RPBE//r2SCAN+rVV10 gives the etch step (*NH)SiF(CH3)2 + H2O(g) → *NH2 + SiF(CH3)2(OH)(g) (H2O breaking the last Si-N back bond) on α-cristobalite SiO2(101) with 4.9 single silanols per nm² (1.63 nm² cell) (remark: not checked against measurements) an adsorption energy ΔE_ads of the unreacted species (more negative = more strongly bound) of -0.20 eV, an E(separated products) − E(separated reactants) of -0.43 eV, an energy of the adsorbed products relative to the separated reactants of -0.44 eV and a desorption energy E_des of the volatile product of 0.01 eV.